H<sub>2</sub>O<sub>2</sub>* → OOH* + H* on Rh(111) with 2.5 nm⁻² of preadsorbed N,N'-dimethylacetamidinate, 1.57 nm² cell, Me-amd: N,N'-dimethylacetamidinate by harmonic transition-state theory on rev-vdW-DF2 (remark: this method missed its lab check on clean surfaces' barriers; may be too fast, as any rise to the separated fragments isn't counted; a reactant or product has no intact minimum) → 200 °C forward rate constant, log10(k/s⁻¹) 8.6, 300 °C forward rate constant, log10(k/s⁻¹) 9.2, 400 °C forward rate constant, log10(k/s⁻¹) 9.7
COOH on the hfac-covered Ir(211) surface (1.6 hfac nm⁻²), 1.82 nm² cell, hfac: hexafluoroacetylacetonate by optB88-vdW//rev-vdW-DF2 (remark: the same calculation in rev-vdW-DF2 missed its lab check on clean surfaces) → ΔE<sub>form</sub> with H<sub>2</sub>O, CH<sub>4</sub> and H<sub>2</sub> gases as the energy reference 0.38 eV